First-principles data

tetragonal Cd1 Pb3 Te4 in I4/mmm was studied in LDA (remark: doubtful: it includes the strain energy of another functional's geometry), where its energy relative to the P4/mmm order equals -1.008 meV/atom.

NbMo2ReS8 in Imm2 was studied in PBE+D3(BJ), where its formation energy equals -1.01 eV per atom.

Within PBE+D3(BJ), HfTe5 in Cmcm is found to have a formation energy of -0.41 eV per atom.

In experiments on PbF2 (Fm-3m), the static permittivity is 29.3 (cubic). Within PBEsol, β-PbF2 is found to have a static dielectric constant of 24.5.

Within PBE, YPb2TaO6 in Amm2 (+1.5% uniaxial strain along [010]) is found to have a mean electron effective mass of 0.46 electron masses.

Within LDA, tetragonal Cs1 Cu1 Na2 S2 in P4mm is found to have a volume of 25.7 Å³ per atom.

Within PBEsol, Pb2GeSe3 in P-3m1 (+0.5% biaxial strain in the (10-10) plane) is found to have a lattice constant c of 10.37 Å, a density of 7.700 g/cm³, a mean distance to the nearest neighbour of 2.927 Å, a shortest distance from Ge to its first shell of neighbours of 2.828 Å, a longest distance from Ge to its first shell of neighbours of 2.836 Å and a strain normal to the (10-10) plane of -0.441 %.

A 2D slab of ordered ZrSe0.75S0.75Te0.5 was studied in PBE (remark: doubtful), where its work function equals 5.31 eV.

Within PET-OMat-S (machine-learned potential), CdZnW2O8 in P2 (-1.5% uniaxial strain along [010]) is found to have an energy relative to the unstrained cell of 0.876 meV/atom and a uniaxial stress, positive in tension of -1.551 GPa.

Within PBEsol, BaZn2F6 in P-3m1 is found to have a volume of 13.7 Å³ per atom.

Within r2SCAN, monoclinic ordered W0.5Mo0.5O3 in Pm is found to have a computed band gap of 1.70 eV.

Within PBE, orthorhombic Al10 Cr2 Ho1 in Cmcm is found to have a lattice constant a of 9.047 Å, a lattice constant b of 10.39 Å and a lattice constant c of 9.131 Å.